amorphous HfO2 with 6.7 F per nm², In atom (bonded to 3 C, and to O of the surface) of intact adsorbed InMe3, coverage 0.84 per nm² | r2SCAN ΔSCF on r2SCAN+rVV10 geometries (remark: not checked against measurements; one small patch, and a learned potential made the glass; the surface is metastable, as it has a lower form) | core-level In 3d5/2 binding-energy shift (relative to In bonded to 3 C in gaseous InMe3): -0.51 eV | initial-state part of the In 3d5/2 shift (relative to In bonded to 3 C in gaseous InMe3): 0.78 eV | final-state (screening) part of the In 3d5/2 shift (relative to In bonded to 3 C in gaseous InMe3): -1.29 eV
Mo(110)-(2×1)-O (θ = 1/2, 3-fold hollow sites), In atom (in C2H6In; bonded to 2 C, and to 2 O of the surface) of the adsorbed product of the step InMe3 → InMe2* + Me*, adsorbed at an areal density of 0.89/nm² | PBEsol ΔSCF on r2SCAN+rVV10 geometries (remark: not checked against measurements; the product may have lower forms) | core-level In 3d5/2 binding-energy shift (relative to In bonded to 3 C in gaseous InMe3, after adding the adsorbate-free surface's work function): -0.27 eV
α-cristobalite SiO2(101) with 4.9 single silanols per nm², In atom (in C4H10InO3; bonded to O and C, and to 2 O of the surface) of the adsorbed product of the step O-InEt2* + O3 → O-InEt(OOOEt)* (earlier: InEt3 binds at O-H and loses Et as C2H6), coverage 0.61 per nm² | r2SCAN ΔSCF on r2SCAN+rVV10 geometries (remark: not checked against measurements; the product may have lower forms) | core-level In 3d5/2 binding-energy shift (relative to In bonded to 3 C in gaseous InEt3): 0.79 eV | initial-state part of the In 3d5/2 shift (relative to In bonded to 3 C in gaseous InEt3): 1.20 eV | final-state (screening) part of the In 3d5/2 shift (relative to In bonded to 3 C in gaseous InEt3): -0.41 eV